First-principles data

| Crystal | Space group | Case | Method | Result |
|---|---|---|---|---|
| MoAg | Cmmm | +2.4% strain applied along the [100] axis | GGA-PBEsol | longest distance from Ag to its first shell of neighbours 3.492 Å; mean transverse strain -1.184 % |
| Ag5Ti2F13 | C2/m | under biaxial strain of +1.5% in the (001) plane | GGA-PBEsol | longest distance from Ag to its first shell of neighbours 2.677 Å; strain normal to the (001) plane -1.933 % |